Relaxed structures from a DFT study of these cases:
- bulk wurtzite Al0.67Sc0.33N; ordered alloy with zigzag chains of the rarer cation, stress-free
- bulk rock-salt TiN; stress-free
- a shorted capacitor of wurtzite Al0.67Sc0.33N (0001) between Ti-ended TiN(111) electrodes; 8 cation planes thick, ordered alloy with zigzag chains of the rarer cation, rock-salt TiN strained to fit the film, abrupt single-domain model

They can include metastable forms, forms that only their symmetry keeps from distorting, and reference structures, such as a clean host or a free molecule. Many lattices were held, and may come from another functional. Learned potentials proposed many of the starting structures, and made any amorphous part.

A periodic stack of film and electrode (32 Al, 1 H, 72 N, 16 Sc and 32 Ti atoms), relaxed in r2SCAN+rVV10 with its third lattice vector free:
153
Lattice="5.6364 0 0 0 9.8101 0 0.1431 -4.8852 30.0712" pbc="T T T"
N 2.981 1.871 1.736
N 0.165 3.069 1.746
N 0.163 6.751 1.746
N 2.982 7.951 1.737
Sc 2.038 0.006 2.129
N 2.686 4.911 2.117
N 5.509 0.005 2.155
Sc 4.814 4.91 2.201
Al 4.708 1.731 2.42
Al 1.898 3.219 2.44
Al 1.898 6.602 2.439
Al 4.708 8.089 2.421
N 4.629 1.817 4.288
N 1.806 3.1 4.303
N 1.806 6.722 4.302
N 4.629 8.004 4.289
N 2.109 0.006 4.411
N 4.899 4.91 4.434
Sc 0.034 0.006 4.473
Sc 2.8 4.911 4.724
Al 2.86 1.678 4.888
Al 0.036 3.244 4.905
Al 0.036 6.577 4.905
Al 2.86 8.144 4.889
H 4.475 0.005 6.309
N 5.353 0.006 6.845
N 2.902 1.755 6.784
N 0.093 3.126 6.787
N 0.094 6.694 6.787
N 2.903 8.067 6.784
N 2.684 4.911 6.913
Sc 1.869 0.006 7.272
Sc 4.758 4.91 7.313
Al 4.658 1.763 7.45
Al 1.875 3.246 7.391
Al 1.875 6.576 7.392
Al 4.659 8.057 7.45
N 4.613 1.772 9.296
N 1.795 3.136 9.267
N 1.795 6.685 9.268
N 4.613 8.048 9.296
N 1.98 0.005 9.38
N 4.839 4.91 9.438
Sc 5.564 0.005 9.931
Al 2.809 1.675 9.899
Al 5.652 3.239 9.913
Sc 2.759 4.91 9.862
Al 5.652 6.581 9.914
Al 2.809 8.145 9.9
N 2.89 -1.757 11.769
N 2.889 1.769 11.769
N 0.077 3.129 11.777
N 0.077 6.691 11.777
N 5.492 0.005 12.015
N 2.669 4.91 11.978
Al 4.666 -1.69 12.438
Sc 1.949 0.006 12.43
Al 4.665 1.701 12.436
Al 1.854 3.218 12.426
Sc 4.764 4.91 12.385
Al 1.854 6.603 12.426
N 4.579 -1.793 14.296
N 4.579 1.804 14.295
N 1.767 3.111 14.288
N 1.767 6.71 14.287
N 2.022 0.006 14.524
N 4.843 4.91 14.49
Sc 2.73 4.911 14.84
Sc 5.539 0.006 14.855
Al 2.817 -1.687 14.972
Al 2.817 1.699 14.972
Al 5.636 3.224 14.958
Al 5.637 6.596 14.957
N 2.887 -1.801 16.84
N 2.888 1.815 16.84
N 5.706 3.11 16.829
N 5.707 6.714 16.829
N 5.413 0.008 16.911
N 2.601 4.913 16.899
Sc 1.884 0.008 17.423
Sc 4.7 4.913 17.424
Al 4.669 -1.649 17.472
Al 4.668 1.663 17.476
Al 1.848 3.265 17.47
Al 1.848 6.56 17.474
Ti 0.474 -2.465 20.038
Ti 3.304 -2.427 20.037
Ti 4.75 0.002 19.998
Ti 3.292 2.44 20.035
Ti 0.486 2.479 20.039
Ti 1.93 4.906 20.002
Ti 1.907 0.006 20.194
Ti 4.724 4.91 20.193
N 1.89 -1.644 21.267
N 4.717 -1.623 21.252
N 0.482 0.838 21.261
N 3.332 0.824 21.263
N 1.899 3.282 21.253
N 4.708 3.262 21.268
N 0.514 5.729 21.264
N 3.301 5.743 21.261
Ti 1.901 -3.264 22.498
Ti 4.72 -3.253 22.508
Ti 0.482 -0.808 22.503
Ti 3.318 -0.812 22.505
Ti 4.719 1.641 22.497
Ti 1.902 1.652 22.508
Ti 0.499 4.094 22.506
Ti 3.3 4.097 22.503
N 0.49 -2.443 23.798
N 3.307 -2.447 23.804
N 1.9 0.008 23.799
N 4.718 0.009 23.791
N 0.489 2.459 23.804
N 3.308 2.462 23.798
N 1.899 4.914 23.791
N 4.718 4.913 23.8
Ti 1.892 -1.63 25.08
Ti 4.717 -1.619 25.092
Ti 0.481 0.815 25.092
Ti 3.315 0.822 25.092
Ti 1.898 3.285 25.092
Ti 4.711 3.273 25.08
Ti 0.496 5.726 25.094
Ti 3.299 5.72 25.092
N 1.915 -3.269 26.341
N 4.708 -3.263 26.299
N 0.475 -0.822 26.334
N 3.305 -0.779 26.317
N 1.889 1.643 26.298
N 4.734 1.637 26.343
N 0.487 4.125 26.318
N 3.294 4.084 26.332
Ti 0.484 -2.472 27.504
Ti 3.319 -2.384 27.502
Ti 1.883 0.012 27.501
Ti 3.3 2.436 27.502
Ti 0.502 2.522 27.507
Ti 4.7 4.916 27.504
Ti 4.726 0.01 27.577
Ti 1.908 4.914 27.582
N 1.874 -1.749 29.14
N 4.697 3.147 29.147
N 4.702 -3.107 29.171
N 1.879 1.791 29.164
N 4.941 0.023 29.838
N 2.127 4.93 29.872
Al 2.943 -3.205 29.951
Al 5.759 -1.642 29.964
Sc 2.87 0.024 29.995
Al 5.765 1.685 29.962
Al 2.936 3.249 29.953
Sc 5.678 4.929 29.994
